According to DFT-HSE06, an iron–scandium defect pair (FeGa–ScGa) in alpha-gallium nitride (charge state +1, total spin 2, approximate point group C1) has a net spin magnetization summed over all Fe sites of 3.74 electrons, a net spin magnetization summed over all Ga sites of 0.13 electrons, a net spin magnetization summed over all N sites of 0.13 electrons and a net spin magnetization summed over all Sc sites of 0.00 electrons. According to r2SCAN on HSE06 geometries, an iron–zinc defect pair (FeGa–ZnGa) in beta-gallium oxide (S = 3/2 center of charge +1 and roughly C1 symmetry, on one Ga site coordinated by 4 O at 1.84 Å on average and another by 6 O at 2.00 Å on average) (remark: the ground state is unsure) has a net spin magnetization summed over all Fe sites of 2.40 electrons, a net spin magnetization summed over all Ga sites of 0.03 electrons, a net spin magnetization summed over all O sites of 0.56 electrons and a net spin magnetization summed over all Zn sites of 0.02 electrons.